DFT results

1. Sc3In2Te6 [C2/m]: PET-OMat-S (machine-learned potential) lowest zone-center optical phonon frequency (negative if imaginary) 50.30 cm^-1
2. Hg2ZnTe3 [P3m1], (11-20) surface, 4.5 Å film: HSE06 (remark: doubtful: it includes the strain energy of another functional's geometry) surface energy γ 0.11 J/m2
3. ScCoSn4 [Fmmm]: PBEsol density of states N(E) averaged over approximately EF ± 0.4 eV 0.537 states/eV per atom
4. Zr3GeO8 [P-43m]: rigid-ion Morse (force field) GH 89.04 GPa, Young's modulus (Voigt–Reuss–Hill average) 239.4 GPa, ω_max(Γ) of the simulation cell 900.8 cm^-1, Poisson's ratio (Voigt–Reuss–Hill average) 0.344, polycrystalline longitudinal sound velocity 7.913 km s⁻¹, aggregate shear-wave velocity VS 3.855 km s⁻¹
5. GeSc2Te4 [R3m], phosphorus atom occupying a tellurium lattice site (site 1 of 4), 6.25% P: r²SCAN+rVV10 a-axis lattice constant 4.058 Å, c lattice constant 42.20 Å, ⟨dNN⟩ (dopant site, 3-fold coordination) 2.450 Å, lattice volume change on a per-atom basis -2.582 %
6. CaHgO2 [R-3m], (11-20) facet, 3.6 Å film: HSE12 VBM depth below vacuum 6.91 eV
7. In2PSb [C2]: PBEsol heat of formation -0.11 eV per atom
8. HgZn2Se2Te [P3m1], neutral missing zinc atom (next to 1 Se and 3 Te), 24-atom cell: HSE06 computed maximum gap around the Fermi energy 0.818 eV, computed HOMO-LUMO gap 0.000 eV
9. Cs2LaAgI6 [P-3m1], (10-10) facet, 7.2 Å film: PBEsol computed energy band gap 2.63 eV
10. Fe2Pt2Pd5 [C2/m], (010) surface, 7.6 Å film: HISS computed energy band gap 0.00 eV
11. Mg2YCu2Ge2 [R-3m]: MACE-MPA-0 (machine-learned potential) C44 44.46 GPa, Poisson's ratio (Voigt–Reuss–Hill average) 0.224, polycrystalline longitudinal sound velocity 5.024 km s⁻¹, aggregate shear-wave velocity VS 2.995 km s⁻¹, ΘD (elastic) 373.8 K
12. nickel germanide [P4/nmm], iron atom occupying a nickel lattice site, 1 in 16: r²SCAN substitution energy E_sub 0.85 eV
13. Fe3Al5 [P4/mmm], (1 1 0) facet, 8.3 Å film: r²SCAN (remark: doubtful) average nearest-neighbor distance ⟨dNN⟩ 2.449 Å, slab thickness between the outermost nuclei 6.481 Å, shortest interatomic distance d_min 2.392 Å
14. RbKCuAs [Ama2]: PBEsol heat of formation -0.30 eV per atom
15. B3 zinc oxide, cobalt atom occupying a zinc lattice site, 1 in 16: r²SCAN a-axis lattice constant 4.562 Å, ⟨dNN⟩ (dopant site, 4-fold coordination) 1.971 Å, lattice volume change on a per-atom basis -0.066 %
16. PbCd3Se2TeS [Fmm2]: r²SCAN harmonic mean of the directional hole effective masses 1.811 m0
17. ScInS2 [R-3m]: PBEsol GH 31.52 GPa, Young's modulus (Voigt–Reuss–Hill average) 79.26 GPa, C11 99.71 GPa, C12 26.43 GPa, C13 32.02 GPa
18. W2AgCuAl8 [P312], niobium atom occupying a tungsten lattice site (next to 9 Al and 3 Cu), 1 in 6: r²SCAN density of states N(E) averaged over approximately EF ± 0.4 eV 0.494 states/eV per atom
19. alpha-iron, germanium substitutional, 1 in 32: r²SCAN density of states N(E) averaged over approximately EF ± 0.4 eV 0.715 states/eV per atom, spin polarisation near the Fermi level -33.46 %, net spin magnetic moment per cell 77.82 μ_B, maximum atom-resolved spin moment 2.620 μ_B
20. Co2HfSi2 [I4/mmm], Re substituting for Si, 1 in 10: rev-vdW-DF2 density of states N(E) averaged over approximately EF ± 0.4 eV 0.619 states/eV per atom
21. Co2NiCu3Al6 [Cm], Zn substituting for Cu (site 2 of 3), 1 in 9: HSE06 (remark: doubtful) net spin magnetic moment per cell 7.123 μ_B
22. Sr2MgAu4Si3 [P-4m2]: r²SCAN+rVV10 density of states N(E) averaged over approximately EF ± 0.4 eV 0.363 states/eV per atom
23. hcp magnesium, tin substitutional, 1 in 36: r²SCAN+D3(BJ) density of states N(E) averaged over approximately EF ± 0.4 eV 0.348 states/eV per atom
24. GaAl3As2Sb2 [Cm]: WC (remark: doubtful: it includes the strain energy of another functional's geometry) heat of formation -0.25 eV per atom
25. Mg4Pd5Au [P4/mmm], (110) surface, 4.5 Å film: HSE03 (remark: doubtful) density of states N(E) averaged over approximately EF ± 0.2 eV 0.249 states/eV per atom
26. FeRuCoNi [Fmmm]: HSE06 (remark: doubtful: it includes the strain energy of another functional's geometry) heat of formation 0.04 eV per atom
27. hexagonal BaFeO3, silicon atom occupying an oxygen lattice site (site 1 of 2), 1 in 18: HSE06 (remark: doubtful: the reference from which the result counts may be unsound) substitution energy E_sub -1.57 eV
28. ScPdCu [Cmcm]: r²SCAN a-axis lattice constant 4.264 Å, b 8.961 Å, c lattice constant 5.114 Å
29. Ni2SnSb [P-6m2]: optB86b-vdW density of states N(E) averaged over approximately EF ± 0.4 eV 0.496 states/eV per atom
30. AgCdAlTe3 [Cm], (010) surface, 6.6 Å film: PBEsol VBM depth below vacuum 5.20 eV
31. FeCoNi3 [I4mm], (1 1 0) facet, 6.9 Å film: r²SCAN density of states N(E) averaged over approximately EF ± 0.2 eV 0.925 states/eV per atom, spin polarisation near the Fermi level -65.67 %, maximum atom-resolved spin moment 3.238 μ_B
32. La6Bi3SbTe2 [C2/m], neutral missing tellurium atom, 36-atom cell: r²SCAN+D3(BJ) density of states N(E) averaged over approximately EF ± 0.4 eV 0.449 states/eV per atom